| formula | case | theory | remark | NQCC C_Q for ¹⁷O [MHz] |
|---|---|---|---|---|
| amorphous InGaZnO4 of low density (5.53 g/cm³) | O atom (bonded to 1 In, 1 Ga and 2 Zn at 1.86 to 2.25 Å), defect-free, quenched sample 6 | LAK on r2SCAN geometries | such values missed their lab check; a learned potential made the glass; the sign means little, as η is near 1 | 2.89 |